DFT results

Within DFT (r2SCAN), niobium nickel silicide (NbNi9Si2) [P4/mmm] is found to have a mean Nb Bader volume of 11.8 Å3, a mean Ni Bader volume of 10.8 Å3 and a mean Si Bader volume of 11.2 Å3. Within r2SCAN+U, MgFe2F6 [Pnnm] is found to have a mean Mg Bader volume of 4.5 Å3, a mean Fe Bader volume of 9.9 Å3 and a mean F Bader volume of 14.7 Å3. Within DFT (r2SCAN), VNi3Ga2 [P4/mmm] is found to have a mean V Bader volume of 10.4 Å3, a mean Ni Bader volume of 12.7 Å3 and a mean Ga Bader volume of 11.8 Å3. scandium ruthenium silicide (Sc6Ru5Si) [Cmmm] was studied in DFT (r2SCAN), where its mean Sc Bader volume equals 10.1 Å3, its mean Ru Bader volume equals 22.9 Å3 and its mean Si Bader volume equals 22.5 Å3.